Simulation summary

With CCSD(T)//ωB97X-D3(BJ), we obtain for the gas-phase ion-pair dissociation e⁻ + SiHBr$_{2}$ → SiBr$_{2}$⁺ + H⁻ + e⁻ (remark: not checked against measurements) a reaction threshold energy from thermochemistry at 0 K of 10.55 eV.
With B2GP-PLYP-D3(BJ)//ωB97X-D3(BJ), we obtain for the appearance of H⁺ from gaseous CH$_{2}$Br under electron impact (co-products: CHBr + 2 e⁻) (remark: not checked against measurements; a ground state's spin is unsure) a reaction threshold energy from thermochemistry at 0 K of 17.98 eV.
Calculations on the gas-phase dissociative ionization e⁻ + HiPr-amd → (CH3)2CHNC(CH3)NH⁺ (rearranged) + iPr + 2 e⁻ (parent molecule: N,N'-diisopropylacetamidine) with r²SCAN-D4//ωB97X-D3(BJ) yield a reaction threshold energy from thermochemistry at 0 K of 8.83 eV.
Calculations on the gas-phase dissociative electron attachment e⁻ + SiF2(OSiMe3) → SiF(OSiMe3) + F⁻ with r²SCAN-D4//ωB97X-D3(BJ) (remark: not checked against measurements) yield a reaction threshold energy from thermochemistry at 0 K of 1.57 eV.
With PBE0-D3(BJ)//ωB97X-D3(BJ), we obtain for the gas-phase dissociative electron attachment e⁻ + Hf(OMe)3(SMe) → Hf(OMe)2(SMe) + OCH3⁻ (remark: not checked against measurements) a reaction threshold energy from thermochemistry at 0 K of 3.61 eV.
With B2GP-PLYP-D3(BJ)//ωB97X-D3(BJ), we obtain for the gas-phase ion-pair formation e⁻ + SeHPh → SeH⁻ + Ph⁺ + e⁻ (remark: not checked against measurements) a reaction threshold energy from thermochemistry at 0 K of 9.29 eV.
Calculations on the gas-phase dissociative electron attachment e⁻ + MeOH → CH2OH⁻ + H (parent molecule: methanol) with PBE0-D3(BJ)//ωB97X-D3(BJ) (remark: not checked against measurements) yield a reaction threshold energy from thermochemistry at 0 K of 4.31 eV.
With ωB97M-V//ωB97X-D3(BJ), we obtain for the fragmentation of an isolated Mo(CF$_{3}$)F$_{5}$ molecule into MoF$_{5}$⁻ and CF$_{3}$ upon electron attachment (remark: not checked against measurements) a reaction threshold energy from thermochemistry at 0 K of -2.52 eV.
With ωB97M-V//ωB97X-D3(BJ), we obtain for the gas-phase dissociative ionization e⁻ + BHBr2 → BHBr + Br⁺ + 2 e⁻ (remark: not checked against measurements) a reaction threshold energy from thermochemistry at 0 K of 16.11 eV.
Calculations on the appearance of H⁺ from gaseous GeH$_{2}$(NH$_{2}$)$_{2}$ under electron impact (co-products: GeH(NH$_{2}$)$_{2}$ + 2 e⁻) with CCSD(T)//ωB97X-D3(BJ) (remark: not checked against measurements) yield a reaction threshold energy from thermochemistry at 0 K of 17.11 eV.
With PBE0-D3(BJ)//ωB97X-D3(BJ), we obtain for the gas-phase ion-pair formation e⁻ + Ni(CO)3(thf) → Ni(CO)3⁻ + THF⁺ + e⁻ (thf: tetrahydrofuran) (remark: not checked against measurements) a reaction threshold energy from thermochemistry at 0 K of 8.23 eV.
Calculations on the gas-phase ion-pair formation e⁻ + AsH2Me → AsH2⁻ + CH3⁺ + e⁻ with PBE0-D3(BJ)//ωB97X-D3(BJ) (remark: not checked against measurements) yield a reaction threshold energy from thermochemistry at 0 K of 11.45 eV.
Calculations on the gas-phase ion-pair dissociation e⁻ + HfCl(NH$_{2}$) → Hf(NH$_{2}$)⁺ + Cl⁻ + e⁻ with r²SCAN-D4//ωB97X-D3(BJ) (remark: not checked against measurements; the spin-orbit correction may lower a closed shell slightly too much) yield a reaction threshold energy from thermochemistry at 0 K of 7.95 eV.
With r²SCAN-D4//ωB97X-D3(BJ), we obtain for the gas-phase dissociative ionization e⁻ + GeH3(tBu) → GeH3⁺ + tBu + 2 e⁻ (remark: not checked against measurements) a reaction threshold energy from thermochemistry at 0 K of 10.78 eV.
Calculations on H atom elimination from Si$_{2}$H$_{6}$ upon gas-phase electron capture to leave the Si$_{2}$H$_{5}$⁻ anion with CCSD(T)//ωB97X-D3(BJ) (remark: not checked against measurements) yield a reaction threshold energy from thermochemistry at 0 K of 1.95 eV.
With ωB97M-V//ωB97X-D3(BJ), we obtain for the gas-phase electron-impact dissociative ionization e + SeH(CF$_{3}$) → SeH⁺ + CF$_{3}$ + 2e (remark: not checked against measurements) a reaction threshold energy from thermochemistry at 0 K of 12.51 eV.
Calculations on the gas-phase ion-pair dissociation e⁻ + SbOBr → SbBr⁺ + O⁻ + e⁻ with CCSD(T)//ωB97X-D3(BJ) (remark: not checked against measurements) yield a reaction threshold energy from thermochemistry at 0 K of 11.32 eV.
With r²SCAN-D4//ωB97X-D3(BJ), we obtain for the gas-phase dissociative ionization e⁻ + WCp(CO)2(NO) → WCp(CO)2 + NO⁺ + 2 e⁻ (remark: not checked against measurements; a ground state's spin is unsure) a reaction threshold energy from thermochemistry at 0 K of 14.09 eV.
Calculations on the gas-phase dissociative ionization e⁻ + SiHBrI2 → SiHBrI⁺ + I + 2 e⁻ with B2GP-PLYP-D3(BJ)//ωB97X-D3(BJ) (remark: not checked against measurements) yield a reaction threshold energy from thermochemistry at 0 K of 10.44 eV.
Calculations on the gas-phase dissociative ionization e⁻ + SiMeCl3 → SiMeCl2 + Cl⁺ + 2 e⁻ with B2GP-PLYP-D3(BJ)//ωB97X-D3(BJ) (remark: not checked against measurements) yield a reaction threshold energy from thermochemistry at 0 K of 17.62 eV.
With r²SCAN-D4//ωB97X-D3(BJ), we obtain for O-atom loss on electron ionization of gaseous GaOI (products: GaI⁺ + O + 2 e⁻) (remark: not checked against measurements) a reaction threshold energy from thermochemistry at 0 K of 12.47 eV.
With CCSD(T)//ωB97X-D3(BJ), we obtain for H-atom loss on electron ionization of gaseous CoH(CO) (products: Co(CO)⁺ + H + 2 e⁻) (remark: not checked against measurements) a reaction threshold energy from thermochemistry at 0 K of 9.90 eV.
With B2GP-PLYP-D3(BJ)//ωB97X-D3(BJ), we obtain for the gas-phase dissociative ionization e⁻ + AlHMe2 → AlHMe + CH3⁺ + 2 e⁻ (remark: not checked against measurements) a reaction threshold energy from thermochemistry at 0 K of 13.23 eV.
Calculations on the gas-phase electron-impact dissociative ionization e + Ru(CO)$_{5}$ → Ru(CO)$_{4}$⁺ + CO + 2e with PBE0-D3(BJ)//ωB97X-D3(BJ) (remark: not checked against measurements) yield a reaction threshold energy from thermochemistry at 0 K of 8.92 eV.